Compound & Symmetry & Case & Method & Remark & Result \\
\hline
bare Ru(0001) versus amorphous SiO2 with 4.1 OH per nm² & - & initial uptake of tricarbonyl(trimethylenemethane)ruthenium after the inhibitor 3-hexyne (100 Pa; a full layer wherever it stays), precursor at 10 Pa & transition-state theory on optB88-vdW//r²SCAN+rVV10 (no better than guessing on published processes) & r2SCAN+rVV10 missed its lab check on sticking probabilities; first steps on ideal surfaces, not a film's selectivity; one patch of a glass that a learned potential made; the limits are for a further step that takes 1 s or no time; the reference surface relaxed to a lower form; the slab has a lower form; this approach missed its lab check on selectivity; uptake on Ru(0001) is rough & log10 uptake-rate ratio, Ru(0001) over SiO$_{2}$, at 250 °C (lower bound) -14.1; log10 uptake-rate ratio, Ru(0001) over SiO$_{2}$, at 350 °C (lower bound) -11.8; upper bound on log10 of the uptake-rate ratio, Ru(0001) to SiO$_{2}$, at 250 °C -11.8; upper bound on log10 of the uptake-rate ratio, Ru(0001) to SiO$_{2}$, at 350 °C -7.8 \\
zinc-blende BP & F-43m & interstitial H, charge -1, no free-carrier scattering & PBEsol (partly with r²SCAN force constants) + T-matrix and Boltzmann transport & the same calculation in r2SCAN missed its lab check on dopants that give free carriers; from a small supercell, whose images affect the defect strongly & lattice contribution to the thermal conductivity at 300 K with 1 × 10¹⁷ defects per cm³ 495 W/m·K; lattice component of the thermal conductivity at 300 K with 1 × 10¹⁸ defects per cm³ 488 W/m·K; lattice thermal conductivity at 300 K for a defect concentration of 1 × 10¹⁹ cm⁻³ 445 W/m·K; lattice thermal conductivity at 300 K for a defect concentration of 1 × 10²⁰ cm⁻³ 320 W/m·K; κ$_{L}$ at 300 K with 1 × 10²¹ defects/cm³ 172 W/m·K \\
cleavage of the ZrH$_{2}$Cl–H bond in gas-phase ZrH$_{3}$Cl & - & - & r²SCAN-D4//ωB97X-D3(BJ) & not checked against measurements; a structure keeps a stray imaginary mode & bond cleavage energy at 0 K 2.97 eV \\
gas-phase dissociative electron attachment e⁻ + HfCl4(OMe2) → HfCl4⁻ + Me2O & - & - & ωB97M-V//ωB97X-D3(BJ) & not checked against measurements & thermodynamic threshold energy at 0 K -0.39 eV \\
solution-phase reaction H$_{2}$O + Si(OH)$_{3}$(NHSiH$_{3}$) → SiH$_{3}$(NH$_{2}$) + Si(OH)$_{4}$ (solvent: water) & - & solutes in molecular (undissociated) form, 1 M in pure water, implicit solvation only & r²SCAN-D4/SMD//B3LYP-D4 & checked against only a few measurements & reaction Gibbs energy Δ$_{r}$G at 25 °C -40.4 kJ/mol \\
scission of surface-bound CNH into surface-bound NH and a carbon adatom on the Si termination of TaSi$_{2}$(10-12) & - & - & harmonic transition-state theory on optB88-vdW//rev-vdW-DF2 & the same calculation in rev-vdW-DF2 missed its lab check on barriers; the surface itself rearranges; the barrier may be far too high, as the path may not begin at the reactant's lowest pose & log10 of the reverse rate coefficient in s⁻¹ per surface site at 300 °C, for unit coverages of the reacting species -2.0 \\
wurtzite GaN alloyed with Gd at 33.3% of the cation sites & - & zero stress, single Ga$_{32}$Gd$_{16}$N$_{48}$ SQS, homogeneous polarization switching via the nonpolar h-BN-like phase & DFT (LDA) & - & half of the polarisation reversal 2P_s along the c-axis 109.3 μC cm⁻² \\
pristine Ru(0001) & - & surface Ru atom (bonded to 9 Ru, and to S of the adsorbate; level with the adsorbate-free surface's top heavy atom; one of 2 alike) beside reacted MeSH (split into CH3S (on Ru) and H (on Ru)), θ = 0.99 nm⁻² & r²SCAN on r²SCAN+rVV10 geometries & other products may be lower & ground-state partial charge on Ru from Bader analysis 0.04 e; net Bader charge of the core-ionized ruthenium atom, core-hole charge included -0.25 e \\
bare (100) face of MgO & - & surface Mg atom (bonded to 5 O, and to N of the adsorbate; level with the adsorbate-free surface's top heavy atom) beside intact adsorbed aniline, θ = 0.71 nm⁻² & PBEsol ΔSCF on r²SCAN+rVV10 geometries & its calibration, in a metal, may not carry over & Mg 2p3/2 core ionization energy (relative to the vacuum level of the surface with no adsorbate, calibrated using one experimental peak) 53.41 eV \\
freestanding (100)-oriented nonpolar Pbcn Hf$_{0.5}$Zr$_{0.5}$O$_{2}$ thin film with a thickness of 8 cation layers & - & hkl relative to a 4.9 Å × 5.7 Å × 5.2 Å cell, alternating Hf and Zr cation planes, unpassivated & HSE06 on r²SCAN+rVV10 geometries & this method missed its lab check; the k-mesh can miss a band edge & IE from the bulk valence band edge (two-face mean) 8.67 eV \\
amorphous In-Ga-Zn oxide (In:Ga:Zn = 2:3:1) & - & O atom (bonded to 3 Ga; 2.53 Å from the defect) at an O vacancy holding one H (charge -1; as H on metal; the missing O was bonded to 1 In and 2 Ga; nearest metals Ga at 1.6 Å, Ga at 2.2 Å, In at 2.5 Å, Ga at 2.7 Å and Ga at 3.5 Å) & LAK on r²SCAN geometries & such values missed their lab check; a learned potential made the glass; it may ionize in a larger cell; metals trap two of the electrons, and in HSE06 such forms are almost never as stable as charge +1 & ¹⁷O QCC (C_Q) 4.19 MHz \\
indium gallium zinc oxide & P2/m & nearest-neighbor Mg$_\text{Zn}$–F$_\text{i}$ pair, Ga and Zn ordered in rows, charge 0, spin 1/2, about C1 symmetry, nucleus: Ga with 5 O at 1.88 to 2.12 Å, 3.55 Å from the atom with the most spin & hybrid DFT (HSE06) & a lower, rearranged state exists; the sign means little, as η is near 1 & e²qQ/h for ⁶⁹Ga -5.30 MHz; asymmetry parameter η 0.94 \\
silicon (100) surface, 2×1 dimer reconstruction, with one hydrogen atom on each dimer atom & - & reaction MoCp2H2 → MoH(C5H5)2* + H* (opening one of the surface's Si-Si bonds; MoCp2H2 = bis(cyclopentadienyl)dihydridomolybdenum), 1.18 nm² supercell & r²SCAN+rVV10 & this method missed its lab check on barriers & barrier height measured from the adsorbed state 1.54 eV; E$_{TS}$ relative to the separated reactants 1.04 eV \\
diamond (carbon) & - & Ce$_\text{C}$, charge state +2 & hybrid DFT (HSE06) & from a small supercell, whose images affect the defect strongly & on-site force constant of Ce along the softest direction 33.6 eV/Å²; middle eigenvalue of the on-site force-constant matrix of Ce 33.6 eV/Å²; Ce self-force constant along the stiffest principal axis 84.4 eV/Å² \\
reaction HONO(g) + e⁻ → NO⁻(g) + OH(g) & - & parent molecule: nitrous acid & B2GP-PLYP-D3(BJ)//ωB97X-D3(BJ) & not checked against measurements & thermodynamic threshold energy at 0 K 1.86 eV \\
Ti$_{2}$CN & I4$_{1}$/amd & interstitial H (H$_\text{i}$) diffusion, at the highest saddle for diffusion in three dimensions, H next to 2 C and 4 Ti and 2 N & DFT (r2SCAN) & - & closest H-C contact 1.67 Å; closest H-Ti contact 1.73 Å; closest H-N contact 2.15 Å; distance from H to the nearest ideal Ti lattice site 1.64 Å; jump length of H 1.23 Å \\
gas-phase dissociation GaMe2Br → GaMeBr + CH3 & - & - & B2GP-PLYP-D3(BJ)//ωB97X-D3(BJ) & not checked against measurements & bond cleavage energy at 0 K 3.12 eV \\
aluminium & Fm-3m & under (001)[100] shear, all other stress components relaxed & DFT (PBEsol) & - & τ$_{true}$(γ = 1.4%) 0.52 GPa; τ$_{true}$(γ = 3.5%) 1.27 GPa; τ$_{true}$(γ = 7%) 2.52 GPa; τ$_{true}$(γ = 10.5%) 3.62 GPa; τ$_{true}$(γ = 14%) 4.36 GPa; τ$_{true}$(γ = 15.8%) 4.56 GPa \\
cleavage of the CBr–N bond in gas-phase BrCN & - & parent molecule: cyanogen bromide & PBE0-D3(BJ)//ωB97X-D3(BJ) & not checked against measurements & bond cleavage energy at 0 K 8.01 eV \\
B-substituted AlN in the rocksalt structure (B cation-site fraction 12.5%) & - & fully relaxed, single Al$_{42}$B$_{6}$N$_{48}$ SQS & r²SCAN+rVV10 & this method missed its lab check & ΔE relative to wurtzite 403.7 meV per formula unit \\
C$_{2}$H$_{5}$/RhAl(110), Al/Rh-terminated surface & - & surface cell area 1.01 nm² & rev-vdW-DF2 & - & φ (coverage 1.0 nm⁻²) 4.83 eV; mean Bader charge per adsorbate at 1.0 per nm² -0.20 e; φ (coverage 3.0 nm⁻²) 4.62 eV; mean Bader charge per adsorbate at 3.0 per nm² -0.21 e; φ (coverage 4.0 nm⁻²) 4.43 eV; mean Bader charge per adsorbate at 4.0 per nm² -0.21 e \\
P at the Σ7 (321)[-111] symmetric tilt grain boundary in fcc Ir & - & substituting on the most compressed Ir site, one solute atom per 0.83 nm² & DFT (r2SCAN) & this method missed its lab check & solute binding energy relative to a substitutional site in bulk Ir, negative if bound -0.33 eV \\
gaseous GeF(dmamp) & - & name: (1-dimethylamino-2-methyl-2-propoxo)fluorogermanium & ωB97M-V//ωB97X-D3(BJ) & - & root-mean-square radius of the orbital emptied on vertical ionisation 1.9 Å \\
4H-carborundum & - & N$_\text{i}$, 4H polytype, charge 0, Cs symmetry, local vibrational mode: the 3rd highest of 4 & DFT (r2SCAN) & - & fraction of the mode's kinetic energy localized on the defect's N atom 0.72; kinetic energy distribution (KED) fraction for one silicon atom 1.68 Å from the defect's nitrogen 0.12; kinetic energy distribution (KED) fraction for one silicon atom 1.71 Å from the defect's nitrogen 0.07; kinetic energy distribution (KED) fraction for one carbon atom 1.38 Å from the defect's nitrogen 0.03; angle of the mode eigenvector to the crystallographic c axis at the defect's nitrogen atom 35 deg \\